Calculated properties

β-gallium(III) oxide, sulfur-for-oxygen substitution (SO), O site of threefold coordination with two octahedrally coordinated Ga neighbors, +2 charge state, S displaced off the site, without scattering by free carriers, defect density 1×10^20 cm^-3 by HSE06 (partly with r2SCAN force constants) + T-matrix and Boltzmann transport (remark: the same calculation in r2SCAN missed its lab check on dopants that give free carriers; the longest shear waves are probably too slow) → mean phonon-defect scattering rate τ⁻¹ at 1 THz from the mass perturbation VM alone 0.0040 ns⁻¹
zinc-blende indium(III) arsenide (#216), manganese-for-indium substitution (MnIn), charge state -1, 5 unpaired electrons, free-carrier scattering neglected, defect concentration 1 × 10²⁰ cm⁻³ by r2SCAN + T-matrix and Boltzmann transport (remark: this method missed its lab check on dopants that give free carriers; leaves out scattering by the defect's spin or reorientation; the change in the bonds probably reaches beyond the atoms calculated; the host's gap nearly or wholly closes in this functional) → mean phonon-defect scattering rate τ⁻¹ at 0.5 THz from the mass perturbation VM alone 0.017 ns⁻¹, mean phonon-defect scattering rate τ⁻¹ at 1 THz from the mass perturbation VM alone 0.40 ns⁻¹, mean phonon-defect scattering rate τ⁻¹ at 1.5 THz from the mass perturbation VM alone 5.2 ns⁻¹, mean phonon-defect scattering rate τ⁻¹ at 2 THz from the mass perturbation VM alone 20 ns⁻¹
B3 aluminum antimonide, tungsten-for-aluminum substitution (WAl), charge state +1, 2 unpaired electrons, free-carrier scattering neglected, defect concentration 1 × 10²⁰ cm⁻³ by r2SCAN + T-matrix and Boltzmann transport (remark: this method missed its lab check on dopants that give free carriers; leaves out scattering by the defect's spin or reorientation) → mean phonon-defect scattering rate τ⁻¹ at 0.5 THz from the mass perturbation VM alone 0.13 ns⁻¹, mean phonon-defect scattering rate τ⁻¹ at 1 THz from the mass perturbation VM alone 4.6 ns⁻¹, mean phonon-defect scattering rate τ⁻¹ at 1.5 THz from the mass perturbation VM alone 100 ns⁻¹, mean phonon-defect scattering rate τ⁻¹ at 2 THz from the mass perturbation VM alone 44 ns⁻¹, mean phonon-defect scattering rate τ⁻¹ at 3 THz from the mass perturbation VM alone 26 ns⁻¹